{"formula": "barium rhodium tantalum oxide Ba2RhTaO6", "sg": "Fm-3m, No. 225", "xc": "HSE06", "ν_H": 0.255, "speed of sound (longitudinal, polycrystalline) [km/s]": 6.261, "isotropic aggregate V_S [km/s]": 3.591, "Debye temperature (elastic) [K]": 503.1}
{"formula": "TiTaMoAl", "sg": "Pmmm", "xc": "PBEsol", "remark": "doubtful: it relaxed to a cell whose proportions differ from the given one's by over 8%", "ν_H": 0.343, "speed of sound (longitudinal, polycrystalline) [km/s]": 5.345, "isotropic aggregate V_S [km/s]": 2.611, "Debye temperature (elastic) [K]": 347.1}
{"formula": "titanium magnesium carbide Ti3MgC", "sg": "Pm-3m, No. 221", "xc": "GAM", "ν_H": 0.195, "speed of sound (longitudinal, polycrystalline) [km/s]": 8.223, "isotropic aggregate V_S [km/s]": 5.060, "Debye temperature (elastic) [K]": 669.9}
{"formula": "tantalum telluride Ta3Te", "sg": "Pm-3n, No. 223", "xc": "r²SCAN", "ν_H": 0.293, "speed of sound (longitudinal, polycrystalline) [km/s]": 4.549, "isotropic aggregate V_S [km/s]": 2.460, "Debye temperature (elastic) [K]": 309.7}
{"formula": "zinc-blende BAs", "experiment": "Poisson's ratio 0.22 (cubic), Debye temperature 800 K (zincblende)", "xc": "PET-OMAD-S (machine-learned potential)", "ν_H": 0.183, "speed of sound (longitudinal, polycrystalline) [km/s]": 7.289, "isotropic aggregate V_S [km/s]": 4.542, "Debye temperature (elastic) [K]": 623.8}
{"formula": "Sr2ScSbO6", "sg": "Fm-3m, No. 225", "xc": "PBEsol", "ν_H": 0.241, "speed of sound (longitudinal, polycrystalline) [km/s]": 7.155, "isotropic aggregate V_S [km/s]": 4.178, "Debye temperature (elastic) [K]": 586.3}
{"formula": "Zr3In intermetallic", "sg": "Pm-3n, No. 223", "xc": "PBEsol", "ν_H": 0.283, "speed of sound (longitudinal, polycrystalline) [km/s]": 4.892, "isotropic aggregate V_S [km/s]": 2.691, "Debye temperature (elastic) [K]": 320.3}
{"formula": "Hf2RuRh intermetallic", "sg": "Fm-3m, No. 225", "xc": "PBEsol", "ν_H": 0.385, "speed of sound (longitudinal, polycrystalline) [km/s]": 4.415, "isotropic aggregate V_S [km/s]": 1.908, "Debye temperature (elastic) [K]": 251.7}
{"formula": "half-Heusler TiPdSn", "xc": "r²SCAN", "ν_H": 0.322, "speed of sound (longitudinal, polycrystalline) [km/s]": 5.127, "isotropic aggregate V_S [km/s]": 2.629, "Debye temperature (elastic) [K]": 325.0}
{"formula": "strontium germanide Sr2Ge", "sg": "Fm-3m, No. 225", "xc": "PET-OMAD-S (machine-learned potential)", "ν_H": 0.281, "speed of sound (longitudinal, polycrystalline) [km/s]": 3.251, "isotropic aggregate V_S [km/s]": 1.794, "Debye temperature (elastic) [K]": 180.2}
{"formula": "ScRhPtAu intermetallic", "sg": "Pmmm, No. 47", "xc": "PBEsol", "ν_H": 0.301, "speed of sound (longitudinal, polycrystalline) [km/s]": 4.715, "isotropic aggregate V_S [km/s]": 2.515, "Debye temperature (elastic) [K]": 334.7}
{"formula": "YScAl4", "sg": "F-43m", "xc": "r²SCAN", "ν_H": 0.188, "speed of sound (longitudinal, polycrystalline) [km/s]": 7.240, "isotropic aggregate V_S [km/s]": 4.487, "Debye temperature (elastic) [K]": 550.9}
{"formula": "CsLiSO4", "sg": "F-43m, No. 216", "xc": "PBEsol", "ν_H": 0.296, "speed of sound (longitudinal, polycrystalline) [km/s]": 4.489, "isotropic aggregate V_S [km/s]": 2.416, "Debye temperature (elastic) [K]": 312.8}
{"formula": "VWNbRu intermetallic", "sg": "F-43m, No. 216", "xc": "LDA", "ν_H": 0.310, "speed of sound (longitudinal, polycrystalline) [km/s]": 5.941, "isotropic aggregate V_S [km/s]": 3.119, "Debye temperature (elastic) [K]": 426.2}
{"formula": "Zr6PtZn intermetallic", "sg": "Pm-3, No. 200", "xc": "PBEsol", "ν_H": 0.356, "speed of sound (longitudinal, polycrystalline) [km/s]": 4.514, "isotropic aggregate V_S [km/s]": 2.135, "Debye temperature (elastic) [K]": 264.8}
{"formula": "RbCs2As", "sg": "Fm-3m", "xc": "AM05", "ν_H": 0.356}